First-principles data

Q: What does vdW-DF2 give for Hf(OiPr)4 adsorbed on Ru(0001), with a quarter layer of O in hcp hollows (2×2) (non-dissociative adsorption, θ = 0.57 nm⁻²)?
A: The shortest adsorbate–surface Hf–O distance is 2.25 Å.

Q: What does HSE06 on r2SCAN geometries give for an O atom (bonded to 2 In and 2 Zn at 1.98 to 2.29 Å) in amorphous InGaZnO_x (In/Ga/Zn molar ratio 2/1/1) (quenched sample no. 5, free of defects) (remark: such values missed their lab check; a learned potential made the glass)?
A: The ¹⁷O quadrupole coupling C_Q (eQV_zz/h) is 0.95 MHz.